Computed values

## Mg2SnGeAsP3 (P1)
DFT (PBEsol) results
formation energy from the elements: -0.3 eV per atom